First-principles data

Task: estimate the r²SCAN+rVV10 result for the etch step (*Ge)GeF3 + HF(g) → *GeH + GeF4(g) (HF breaking the last Ge-Ge back bond) on H/Ge(111) at a coverage of one H on every top-layer Ge atom (1.25 nm² slab model).
Answer: change Δp in the outward component of the cell's electric dipole moment from the starting surface to the activated complex -0.03 e Å, Hirshfeld (stockholder) charge of the reacting fluorine atom in the activated complex -0.19 e, Hirshfeld (stockholder) charge of the reacting hydrogen atom in the activated complex 0.02 e and shift in the out-of-plane dipole per cell relative to the pre-step surface (positive toward vacuum, after reaction and loss of any volatile product) 0.60 e Å

Q: What does r²SCAN+rVV10 give for the etch step (*N)2(*NH)SiF + HCl(g) → (*N)(*NH)SiClF + *NH (HCl breaking the Si-N back bond (to *N)) on amorphous Si3N4 with 4.3 F and 4.3 NH per nm² (at the Si that starts bonded to F at 1.59, N at 1.69, N at 1.80 and N at 1.84 Å, whose 1.80 Å bond breaks, 1.16 nm² cell) (remark: a ligand bridges two atoms, which the equation doesn't show; its edge-sharing tetrahedra may be unusually reactive; one patch of a glass that a learned potential made; one site of one small amorphous model; the surface is metastable, as it has a lower form)?
A: The change in the slab's outward dipole per simulation cell from the unreacted surface to the products before desorption is -0.09 e Å.

Task: estimate the r²SCAN+rVV10 result for the reaction GaCl3(g) + H* → GaCl2* + HCl(g) (exchange with a surface group; the molecule's Cl atom bonds to the surface group's H atom, and the rest of the molecule stays on the surface) at a surface P atom on hydrogen-covered GaP(001)-(2×2) surface (H coverage of one per dimer, A = 1.18 nm²).
Answer: difference in surface-normal dipole per cell, reacted surface without any gaseous product minus the step's starting surface (positive towards the vacuum) -0.25 e Å

Q: What does r²SCAN+rVV10 give for the etch step (*O)2SiF2 + HCl(g) → (*O)SiClF2 + *OH (HCl breaking the Si-O back bond; once the site has reacted with 2 HF) on α-quartz SiO$_2$(0001), fully dehydroxylated, Si–O–Si bridged (1.44 nm² slab model)?
A: The change Δp in the outward component of the cell's electric dipole moment from the starting surface to the activated complex is -0.29 e Å and the change in the slab's outward dipole per simulation cell from the unreacted surface to the products before desorption is 0.16 e Å.